| Compound | System | Method | Remark | Result |
|---|---|---|---|---|
| a-SiO<sub>2</sub> (4.1 OH/nm²) | reaction OH* + aniline → NHPh* + H2O, 1.45 nm² supercell | rev-vdW-DF2//r2SCAN+rVV10 | r2SCAN+rVV10 missed its lab check on barriers; one patch of a glass that a learned potential made; the slab has a lower form | activation barrier (from the adsorbed state) 1.72 eV; transition-state energy (relative to the separated reactants) 0.69 eV |
| otherwise clean Si (001)-2×1 surface with −1.5% in-plane lattice strain | reaction SiH2Cl* → SiHCl* + H* (decomposition of an adsorbed fragment; the group's H moves to a surface Si atom that is three or more bonds from its site, and its Si atom bonds to a surface Si atom that is two bonds from its site) at the two atoms of one dimer (Si-SiH2Cl and Si-Cl), 2.29 nm² surface cell | HSE06-D3(BJ)//r2SCAN+rVV10 | r2SCAN+rVV10 missed its lab check on barriers; a lower path may exist | activation barrier 1.61 eV; reverse barrier 2.45 eV |